Calculated properties

orthorhombic Ta2NiP (tantalum nickel phosphide) in Amm2, no. 38 by r²SCAN => zz component of the Ni electric-field-gradient tensor in its principal axis system -2.23 ×10²¹ V/m², EFG asymmetry (Ni) 0.91, Ni quadrupolar coupling constant C_Q (absolute value) 8.75 MHz, highest pure quadrupole resonance frequency of nickel 4.95 MHz, zz component of the P electric-field-gradient tensor in its principal axis system -1.24 ×10²¹ V/m², EFG asymmetry (P) 0.80
tetragonal Ta2WB2 (tantalum tungsten boride) in P4/mbm, no. 127 by r²SCAN => zz component of the B electric-field-gradient tensor in its principal axis system 0.25 ×10²¹ V/m², EFG asymmetry (B) 0.38, B quadrupolar coupling constant C_Q (absolute value) 0.243 MHz, highest pure quadrupole resonance frequency of boron 0.124 MHz